Computed values

Pd3V (space group Pm-3m, no. 221)
functional: WC
remark: not the ground state; doubtful
net spin moment: 0.3 μB per atom

AlInP2 (space group Cm, no. 8)
functional: PET-OMAD-S (machine-learned potential)
formation energy: -0.4 eV atom⁻¹

F2HK3 (space group Immm, no. 71)
functional: PBEsol
aggregate shear-wave velocity V_S: 2.659 km s⁻¹
θ_D^el: 326.3 K

AlPS4 (space group I-4, no. 82)
functional: MACE-MPA-0 (machine-learned potential)
Hill shear modulus: 15.94 GPa
VRH Young's modulus: 39.24 GPa
c11: 46.27 GPa
c12: 1.55 GPa
c13: 21.39 GPa
c33: 43.12 GPa